{"formula": "HfNiZn₅", "sg": "P4/mmm", "case": "(001) facet, terminated by HfZn over 2 Zn", "xc": "r²SCAN", "WF [eV]": 3.6}
{"formula": "Rb₂In₃", "sg": "I4/mmm", "case": "(101) facet, terminated by Rb over In, from the bulk band edges", "xc": "HSE", "ionization potential (IP) [eV]": 2.3}
{"formula": "In₂Ti₅N₃", "sg": "R-3m", "case": "(01-12) facet, terminated by In over Ti, Ti, N and TiN", "xc": "r²SCAN", "surface energy σ [J/m2]": 1.5}
{"formula": "RbGaCr2O8", "sg": "C2/m", "case": "Rb vacancy", "xc": "r²SCAN with HSE06 band edges", "0–0 transition energy for electron capture starting from charge state 0 [eV]": 2.67, "lattice relaxation energy for electron capture by the 0 charge state [eV]": 0.89, "mean phonon energy ħω for electron capture at q = 0 [meV]": 67, "S (Huang–Rhys, lower bound) for e⁻ capture at q = 0": 13.4, "classical barrier for nonradiative electron capture in the 0 charge state [eV]": 0.88, "PL band maximum ħω_max for radiative capture of a CBM electron in charge state 0 [eV]": 1.78}